DFT results

With PBEsol, we obtain for Cd4SeTe5Zn2 (P3m1, #156) a C13 of 30.17 GPa, a C33 of 79.39 GPa, a C44 of 14.24 GPa, a Poisson's ratio (Hill) of 0.336, a longitudinal acoustic velocity (polycrystalline average) of 3.406 km/s and a polycrystalline transverse sound velocity of 1.693 km/s.

Calculations on InMnV (I4mm, #107) with HSE06 yield a C13 of 114.1 GPa, a C33 of 230.9 GPa, a C44 of 113.7 GPa, a Poisson's ratio (Hill) of 0.250, a longitudinal acoustic velocity (polycrystalline average) of 6.018 km/s and a polycrystalline transverse sound velocity of 3.475 km/s.

Calculations on CaGe2Ir (R-3m, #166) with PBEsol yield a C13 of 51.62 GPa, a C33 of 83.07 GPa, a C44 of 43.18 GPa, a Poisson's ratio (Hill) of 0.345, a longitudinal acoustic velocity (polycrystalline average) of 3.914 km/s and a polycrystalline transverse sound velocity of 1.904 km/s.

With r2SCAN, we obtain for MoPd3 (I4/mmm, #139) a C13 of 180.4 GPa, a C33 of 321.3 GPa, a C44 of 127.2 GPa, a Poisson's ratio (Hill) of 0.319, a longitudinal acoustic velocity (polycrystalline average) of 5.542 km/s and a polycrystalline transverse sound velocity of 2.858 km/s.

With PBEsol, we obtain for HK2RbTe (P4/mmm, #123) a C13 of 5.12 GPa, a C33 of 36.85 GPa, a C44 of 9.11 GPa, a Poisson's ratio (Hill) of 0.205, a longitudinal acoustic velocity (polycrystalline average) of 3.194 km/s and a polycrystalline transverse sound velocity of 1.946 km/s.

With PBEsol, we obtain for TiIr2Cu (I4/mmm) a C13 of 225.5 GPa, a C33 of 313.3 GPa, a C44 of 137.8 GPa, a direction-averaged ωp of 5.653 eV, an in-plane Drude plasma frequency of 5.714 eV and a ħω_p,c of 5.527 eV.

With LDA, we obtain for GaAl2As2Sb (I-4m2) a C13 of 51.12 GPa, a C33 of 103.1 GPa, a C44 of 46.84 GPa, a Poisson's ratio (Hill) of 0.269, a hardness (Vickers, empirical estimate) of 5.629 GPa and a longitudinal acoustic velocity (polycrystalline average) of 5.115 km/s.

With PBEsol, we obtain for Mg3Zn4S7 (R3m) a C13 of 42.88 GPa, a C33 of 123.4 GPa, a C44 of 19.14 GPa, a Poisson's ratio (Hill) of 0.337, a longitudinal acoustic velocity (polycrystalline average) of 5.615 km/s and a polycrystalline transverse sound velocity of 2.783 km/s.

Calculations on BCuTe2 (I-42d, #122) with LDA yield a C13 of 65.70 GPa, a C33 of 126.1 GPa, a C44 of 63.19 GPa, a Poisson's ratio (Hill) of 0.262, a longitudinal acoustic velocity (polycrystalline average) of 4.774 km/s and a polycrystalline transverse sound velocity of 2.709 km/s.

With PBEsol, we obtain for O2Rb2Zn (I4/mmm, #139) a C13 of 22.20 GPa, a C33 of 76.21 GPa, a C44 of 8.45 GPa, a Poisson's ratio (Hill) of 0.314, a longitudinal acoustic velocity (polycrystalline average) of 3.389 km/s and a polycrystalline transverse sound velocity of 1.764 km/s.

With HSE06, we obtain for AuBaCu (P-6m2, #187) a C13 of 27.49 GPa, a C33 of 52.78 GPa, a C44 of 20.88 GPa, a Poisson's ratio (Hill) of 0.307, a longitudinal acoustic velocity (polycrystalline average) of 2.894 km/s and a polycrystalline transverse sound velocity of 1.527 km/s.

Calculations on ordered Mg0.2Cd0.8Se (I-4, #82) with PBEsol yield a C13 of 45.08 GPa, a C33 of 62.46 GPa, a C44 of 22.19 GPa, a Poisson's ratio (Hill) of 0.364, a longitudinal acoustic velocity (polycrystalline average) of 3.698 km/s and a polycrystalline transverse sound velocity of 1.711 km/s.

Calculations on Lu2SeSn (R-3m, #166) with PBEsol yield a C13 of 58.36 GPa, a C33 of 108.1 GPa, a C44 of 63.87 GPa, a direction-averaged ωp of 3.082 eV, an in-plane Drude plasma frequency of 3.355 eV and a ħω_p,c of 2.446 eV.

With PBEsol, we obtain for Sc2SeTe (R-3m) a C13 of 59.43 GPa, a C33 of 123.9 GPa, a C44 of 60.53 GPa, a Poisson's ratio (Hill) of 0.296, a longitudinal acoustic velocity (polycrystalline average) of 4.799 km/s and a polycrystalline transverse sound velocity of 2.584 km/s.

With PBEsol, we obtain for GaNZr2 (R3m, #160) a C13 of 97.56 GPa, a C33 of 261.5 GPa, a C44 of 99.41 GPa, a direction-averaged ωp of 3.819 eV, an in-plane Drude plasma frequency of 4.174 eV and a ħω_p,c of 2.985 eV.

Calculations on AgMoNi2 (I-4m2, #119) with HSE06 yield a C13 of 158.3 GPa, a C33 of 290.2 GPa, a C44 of 65.35 GPa and a Poisson's ratio (Hill) of 0.387.